{"compound": "Mo2C", "space_group": "Pbcn", "system": "ζ-Fe2N type, a < c < b, tensile σ along [010] only, all other stress components zero", "method": "r²SCAN", "remark": "past the first instability in r2SCAN", "separation of the molybdenum–carbon neighbours most extended by the load at 12.5% applied tensile strain [Å]": 2.198, "separation of the molybdenum–carbon neighbours most extended by the load at 15% applied tensile strain [Å]": 2.222, "separation of the molybdenum–carbon neighbours most extended by the load at 17.5% applied tensile strain [Å]": 2.245, "separation of the molybdenum–carbon neighbours most extended by the load at 20% applied tensile strain [Å]": 2.270}